Calculations on tetragonal CaZrIr in P4/nmm, no. 129 with LDA yield a near-Fermi-level density of states (DOS, window half-width ≈ 0.2 eV) of 1.043 states/eV per atom. Calculations on ScNbFe4 in F-43m with HSE06 yield a near-Fermi-level density of states (DOS, window half-width ≈ 0.2 eV) of 0.291 states/eV per atom, a spin polarisation of the electronic states near the Fermi level of 78.73 %, a shear modulus (VRH average) of 79.77 GPa, a VRH Young's modulus of 199.0 GPa, a C11 of 232.5 GPa and a C12 of 80.48 GPa. With PBEsol, we obtain for CaZnSi in P63/mmc a near-Fermi-level density of states (DOS, window half-width ≈ 0.2 eV) of 0.242 states/eV per atom, an intraband plasma frequency ω_p (isotropic average) of 1.829 eV, an unscreened plasma energy in the basal plane of 1.982 eV, an ω_p ∥ c of 1.476 eV, a direction-averaged ρλ of 63.98 10⁻¹⁶ Ω m² and a bulk resistivity × MFP, basal plane of 65.23 10⁻¹⁶ Ω m². With LDA, we obtain for orthorhombic Sr₂PtZn in Amm2, no. 38 a near-Fermi-level density of states (DOS, window half-width ≈ 0.2 eV) of 0.553 states/eV per atom, a Fermi-surface average of v_F of 4.768 10⁵ m/s and an energy relative to the R3m phase of 3.65 meV/atom.